Computed values

Ag(C2H6N2S)(CN) (P-1) | r2SCAN+rVV10 and r2SCAN | band center of the strongest IR absorption: 3292 cm^-1 | absolute infrared intensity of the most intense band: 1997 km/mol | total IR intensity: 6666 km/mol | highest LO frequency of the IR-active modes: 3483 cm^-1
Zn4BeS5 (I-4m2, no. 119) | DFT (r2SCAN) | wavenumber shift per unit pressure of the highest-lying mode: 6.4 cm-1/GPa | Grüneisen parameter of the highest-frequency mode: 0.93 | lowest Grüneisen parameter among modes from 50 cm-1 upward: -0.7 | modulus of volume elasticity: 82 GPa
SCBO (I-42m, no. 121) | r2SCAN and HSE06 | high-frequency dielectric constant: 3.02 | ionic part of the relative permittivity: 3.64 | refractive index n: 1.74 | Δn: 0.238 | R (below Eg): 0.073 | electronic polarizability: 13.0 Å³ per formula unit
Ba2Ge5Si3O18 (P-6, no. 174), n-type conduction | r2SCAN + SOC | (PF/τ)_max (300 K): 2.9 ×10¹⁰ W/(m K² s) | (PF/τ)_max (600 K): 7.7 ×10¹⁰ W/(m K² s) | (PF/τ)_max (900 K): 13 ×10¹⁰ W/(m K² s)
Gd2HfO5 (Cmcm, no. 63) | DFT (r2SCAN) | phonon cut-off frequency ν_max: 744 cm^-1 | ωLO,max at Γ: 744 cm^-1 | average phonon frequency: 313 cm^-1 | Debye temperature ΘD based on the mean phonon frequency ⟨ω⟩: 600 K | largest gap in the phonon spectrum: 18 cm^-1 | ZPE: 58.1 meV/atom
lanthanum vanadate (P21/c, no. 14) | DFT (r2SCAN) | specific heat capacity at 300 K: 0.449 J g⁻¹ K⁻¹
CdZn2Te3 (Cc, no. 9) | r2SCAN + SOC | S (undoped, highest-σ direction, 900 K): -462 μV K⁻¹ | thermoelectric power of the undoped crystal along its second-best conducting axis at 900 K: -471 μV K⁻¹ | intrinsic thermopower along the third most conductive direction at 900 K: -457 μV K⁻¹
Al4Sb3As (P-43m) | r2SCAN and r2SCAN+rVV10 | highest linear electro-optical (Pockels) coefficient: 1.70 pm/V | maximum n³r: 52.2 pm/V | largest electro-optic n³r normalised to the permittivity along the field: 4.62 pm/V | refractive index n: 3.129
Sr2GaGeP (P21/m, no. 11), n-type conduction | HSE06 + SOC | Seebeck coefficient S at T = 900 K and doping concentration 1e+18 cm⁻³: 75 μV K⁻¹ | Seebeck coefficient S at T = 900 K and doping concentration 1e+19 cm⁻³: -82 μV K⁻¹ | Seebeck coefficient S at T = 900 K and doping concentration 1e+20 cm⁻³: -270 μV K⁻¹ | Seebeck coefficient S at T = 900 K and doping concentration 1e+21 cm⁻³: -104 μV K⁻¹
SrSnSeS (Pmm2), electrons | r2SCAN + SOC (remark: The undoped crystal's own electrons and holes change the coefficient by 10 μV/K or more up to 10¹⁸ per cm³ at 600 K and up to 10¹⁹ at 900 K, and the second set's often at heavier doping and lower temperature too. Those values, of which some even have their sign reversed, hang on the gap, and on giving electrons and holes the same relaxation time. r2SCAN usually makes a gap too narrow. HSE06 gives these bands a gap of 0.47 eV) | Seebeck coefficient S at T = 900 K and doping concentration 1e+18 cm⁻³: 30 μV K⁻¹ | Seebeck coefficient S at T = 900 K and doping concentration 1e+19 cm⁻³: -218 μV K⁻¹ | Seebeck coefficient S at T = 900 K and doping concentration 1e+20 cm⁻³: -142 μV K⁻¹
CoFeS2 (Aem2, no. 39), at 600 kelvin | r2SCAN+rVV10 | phononic part of the thermal conductivity: 3.8 W/(m K) | phonon thermal conductivity of the isotopically pure crystal: 3.8 W/(m K) | lattice contribution to the thermal conductivity with 100 nm grains: 2.9 W/(m K) | phononic thermal diffusivity: 1.7 mm²/s | CV per unit volume: 2.28 MJ/(m³ K) | heat-capacity-weighted mean anharmonic linewidth relative to frequency (%): 4.1
YAsS (Pnma, no. 62), n-type conduction | r2SCAN + SOC (remark: The undoped crystal's own electrons and holes change the coefficient by 10 μV/K or more up to 10¹⁹ per cm³ at 300 K, up to 10²⁰ at 600 K and up to 10²⁰ at 900 K, and the second set's often at heavier doping and lower temperature too. Those values hang on the gap, and on giving electrons and holes the same relaxation time. r2SCAN usually makes a gap too narrow. HSE06 gives these bands a gap of 0.09 eV) | (PF/τ)_max (300 K): 46 ×10¹⁰ W/(m K² s) | (PF/τ)_max (600 K): 75 ×10¹⁰ W/(m K² s) | (PF/τ)_max (900 K): 110 ×10¹⁰ W/(m K² s)
β-NaFeO2-type lithium gallium selenide | DFT (r2SCAN) | elastic modulus c44: 19.9 GPa | elastic modulus c55: 15.4 GPa | elastic modulus c66: 21.8 GPa
RuIrF6 (R-3, no. 148), at 300 kelvin | DFT (r2SCAN) | median mean free path of heat carriers: 55 nm | median heat-carrier speed: 3.2 km/s | median τ of heat-carrying phonons: 15 ps
La2YScO6 (P21/c, no. 14), at 600 kelvin | DFT (r2SCAN) | median mean free path of heat carriers: 15 nm | median heat-carrier speed: 3.0 km/s | median τ of heat-carrying phonons: 4.2 ps
TeS (P1, no. 1), hole transport | HSE06 + SOC | Seebeck coefficient S at T = 900 K and doping concentration 1e+18 cm⁻³: 680 μV K⁻¹ | Seebeck coefficient S at T = 900 K and doping concentration 1e+19 cm⁻³: 483 μV K⁻¹ | Seebeck coefficient S at T = 900 K and doping concentration 1e+20 cm⁻³: 291 μV K⁻¹ | Seebeck coefficient S at T = 900 K and doping concentration 1e+21 cm⁻³: 119 μV K⁻¹